TaNbVW (space group Pmmm) by r2SCAN -> Ta-5d N(E$_{F}$) per eV per Ta atom 0.53, Nb-4d N(E$_{F}$) per eV per Nb atom 0.58, V-3d N(E$_{F}$) per eV per V atom 0.88, W-5d N(E$_{F}$) per eV per W atom 0.44
UPu$_{4}$O$_{10}$ (space group I4/m) by r2SCAN -> calculated band gap 0.00 eV
Ca$_{2}$PdSn$_{8}$ (space group P4/mmm) by r2SCAN -> unscreened Drude plasma frequency ħω_p 4.46 eV, minimum unscreened ħω_p over polarizations 4.37 eV, position of the lowest plasmon resonance 13.29 eV, quasi-static Q$_{LSPR}$ (−ε$_{1}$/ε$_{2}$) at 633 nm 1.1, solar absorptance of an opaque sample 22 %, daylight transmittance of a 10 nm film 18 %
Sr5SnTe6 (space group C2/m) by r2SCAN+rVV10 -> elastic stiffness constant C$_{11}$ 66.8 GPa, elastic stiffness constant C$_{12}$ 18.8 GPa, elastic stiffness constant C$_{13}$ 27.8 GPa, elastic stiffness constant C$_{22}$ 66.9 GPa, elastic stiffness constant C$_{23}$ 27.8 GPa, elastic stiffness constant C$_{33}$ 58.0 GPa
BaY$_{2}$AgAu$_{2}$In$_{3}$ (space group Amm2) by r2SCAN -> volume 24.9 Å3/atom
Li$_{2}$RuCdH$_{6}$ (space group Cm) by r2SCAN -> magnitude of the Ru quadrupole coupling constant 89.3 MHz, highest zero-field quadrupole resonance frequency of the Ru nuclei 23.8 MHz, V$_{zz}$(Cd) -29.6 ×10²¹ V/m², asymmetry parameter of the electric field gradient at Cd 0.26
(NH4)2PO3F (space group Pna21) by HSE06 -> calculated minimum direct band gap 6.65 eV, calculated energy gap including spin-orbit interaction 6.65 eV
SmAuBi$_{2}$ (space group P4/nmm) by r2SCAN+rVV10 -> CIE L* 84, colour parameter a* -1, b* coordinate in CIELAB colour space 2, CIELAB chroma C* 2
Zn3As2O6 (space group P21/c) by r2SCAN -> n(Zn 3d) per atom summed over filled states 9.9, barycentre of the filled part of the Zn 3d band referenced to the valence band edge E$_{v}$ -4.61 eV, n(As 4s) per atom summed over filled states 1.3, barycentre of the filled part of the As 4s band referenced to the valence band edge E$_{v}$ -6.64 eV, n(As 4p) per atom summed over filled states 1.7, barycentre of the filled part of the As 4p band referenced to the valence band edge E$_{v}$ -3.62 eV
BaSrNI (space group R-3m) by r2SCAN+rVV10 -> n(Ba 5p) per atom summed over filled states 5.9, barycentre of the filled part of the Ba 5p band referenced to the valence band edge E$_{v}$ -12.44 eV, n(N 2p) per atom summed over filled states 4.8, barycentre of the filled part of the N 2p band referenced to the valence band edge E$_{v}$ -0.40 eV, n(I 5p) per atom summed over filled states 5.7, barycentre of the filled part of the I 5p band referenced to the valence band edge E$_{v}$ -3.31 eV
BaAg$_{2}$SnSe$_{4}$ (space group Ama2) by r2SCAN+rVV10 -> K$_{0}$ 40 GPa
Li$_{5}$NbO$_{5}$ (space group C2/m) by HSE06 -> calculated band gap 4.63 eV
MgV$_{2}$O$_{2}$F$_{6}$ (space group P1) by r2SCAN+U -> bulk/shear modulus ratio 1.42, longitudinal wave speed c$_{L}$ 4.89 km/s, shear-wave speed c$_{s}$ 2.95 km/s, average acoustic velocity 3.26 km/s, Debye temperature θ$_{D}$ 406 K, κ$_{L}$,min 1.1 W m⁻¹ K⁻¹
Ba$_{4}$AuBi$_{2}$As$_{2}$ (space group C2/m) by r2SCAN+rVV10 -> average Bader volume per Ba atom 29.4 Å3, average Bader volume per Au atom 31.2 Å3, average Bader volume per Bi atom 45.3 Å3, average Bader volume per As atom 38.5 Å3
Mg$_{3}$V$_{2}$Si$_{4}$O$_{14}$ (space group C2/c) by r2SCAN+U shifted to the HSE06 gap -> photon energy at which the direct absorption coefficient reaches 1 μm⁻¹ 3.26 eV, calculated onset–gap separation (E$_{onset}$ − E$_{gap}$) 0.21 eV, photon energy at which the direct absorption coefficient reaches 10 μm⁻¹ 3.31 eV, direct optical absorption coefficient α at λ = 589 nm 0.00 per μm, limiting efficiency of a 0.5-micrometre-thick solar cell based on the direct absorption spectrum 2.4 %
YCoRuB$_{2}$ (space group I-4m2) by r2SCAN -> position of the reflectivity dip 400 nm, reflectance at the local minimum of the reflection spectrum 35 %